At the optB86b-vdW level, a two-dimensional crystal of Al₄SSeTe₂ (remark: doubtful) shows an electron affinity χ of 3.90 eV.